DFT results

Task: estimate the PBE result for AlGa3N4 in Pm.
Answer: average distance from the Al site to its 4 nearest neighbors 1.913 angstrom

Q: What does PBE give for Al1 Mg2 O6 V1 in No. 9?
A: The average distance from the Al site to its 4 nearest neighbors is 1.803 angstrom.

Task: estimate the PBE result for ScAlO3 in C2/m.
Answer: average distance from the Al site to its 4 nearest neighbors 1.797 angstrom